Computed values

Crystal & Case & Method & Remark & E$_c$ − ε(2+/0) [eV] & +2/0 defect level depth below the conduction band edge (positive = below E$_C$), after any hop to a lower-energy site in each charge state [eV] & +2/0 transition level below the conduction band, with both charges kept at one site [eV] \\
\hline
oxygen vacancy (V_O) in low-density amorphous InGaZnO$_4$ (ρ = 5.24 g/cm³) & mean across sites & r2SCAN meta-GGA & a learned potential made the glass; not checked against measurements; the RPA puts such levels lower in energy & -0.01 & -0.12 & 0.03 \\